Computed values

crystal & space group & case & theory & remark & result \\
\hline
3C-SiC & F-43m & Ni$_{\mathrm{i}}$ & HSE & further charges may be stable & zero phonon line (electron capture at charge +1) 1.57 eV; relaxation energy (electron capture at charge +1) 0.32 eV; mean phonon energy (electron capture at charge +1) 94 meV; lower bound on the Huang Rhys factor (electron capture at charge +1) 3.4; classical barrier to nonradiative capture (electron capture at charge +1) 1.22 eV; emission peak if radiative (electron capture at charge +1) 1.25 eV \\
KOH & P2$_1$/c & (100) surface, top layer H, then O, from the bulk band edges & r²SCAN & - & ionization potential 3.92 eV \\